crystal & symmetry & system & functional & remark & result \\
\hline
LiAgF2 & R-3m & - & HSE06 & - & computed band gap 3.31 eV \\
ZrCoSn & P-62m, No. 189 & (11-21) facet & r²SCAN & on the ZrCo side of (11−21), O next to Zr, H to Co and Zr & barrier to splitting adsorbed H2O in r2SCAN 0.40 eV; energy of H2O's fragments side by side in r2SCAN -2.38 eV; transition-state energy for splitting H2O in r2SCAN -0.519 eV \\
Cu2HgSiTe2S2 & C2 & - & r²SCAN+rVV10 & - & volume 23.0 Å³ per atom \\
Ta5Al3C & P63/mcm & compare: mixture & RPBE & - & band gap in RPBE 0.00 eV \\
Ag₂CdGeTeSe₃ & P1, No. 1 & - & an optimally tuned hybrid (PBE-based) & - & tuned share of exact exchange at short range 30.0 %; spread of the Wannier function that it's tuned on 2.58 Å² \\
In₂₄WSi₂₃O₇₂ & C2, No. 5 & - & r²SCAN & the magnetic order is undecided & net magnetic moment 0.02 μB per atom \\
antiperovskite Tb₃AlC & - & (310) facet & r²SCAN & - & surface energy 1.34 J/m² \\
Nd₄Zr₃TiO₁₄ & R-3m, No. 166 & - & an optimally tuned hybrid & 4f levels left out & computed band gap 5.41 eV \\
Ta₄Ga₂C & Pbam, No. 55 & (001) facet & r²SCAN & - & surface energy 2.53 J/m² \\
SO₂ & Aea2, No. 41 & - & r²SCAN+rVV10 & - & net magnetic moment 0.00 μB per atom \\
Pt₃V(SO₄)₄ & P-1, No. 2 & - & r²SCAN & - & formation energy -1.12 eV per atom \\
LiNiIn₄ & I4/mcm, No. 140 & - & r²SCAN+rVV10 & - & density 7.40 g/cm³; energy above competing phases 42 meV/atom; cohesive energy 3.05 eV/atom; states at Fermi level 0.34 per eV per atom \\